Computed values

β-Ti3Au, chromium at the titanium position, on 1 of 24 sublattice sites
functional: r²SCAN+rVV10
remark: doubtful: the cells may be in different spin or electronic states, so their differences needn't come from the stated change
density of electronic states g(E) within roughly 0.4 eV on either side of the Fermi level: 0.838 states/eV per atom
net spin magnetisation per cell: 0.622 Bohr magnetons

Sc3As2 in Pnma, orthorhombic
functional: SG4
density of electronic states g(E) within roughly 0.4 eV on either side of the Fermi level: 0.826 states/eV per atom

Ca5Zn3 in Fmmm, orthorhombic, silver at the zinc position (site 2 of 3), on 1 of 12 sublattice sites
functional: DFT-r2SCAN
density of electronic states g(E) within roughly 0.4 eV on either side of the Fermi level: 0.804 states/eV per atom

MgYSn2 in I-42m, tetragonal, neutral magnesium interstitial, supercell of 32 atoms
functional: LAK
density of electronic states g(E) within roughly 0.4 eV on either side of the Fermi level: 0.280 states/eV per atom